DFT results

When O<sub>10</sub>P<sub>2</sub>Ti<sub>2</sub>V (P2<sub>1</sub>/c) is calculated with r2SCAN+U and HSE06, the strongest infrared line is 1021 cm-1, the strongest infrared line's intensity is 2617 km/mol, the total infrared intensity is 20514 km/mol and the highest polar longitudinal frequency is 1230 cm-1.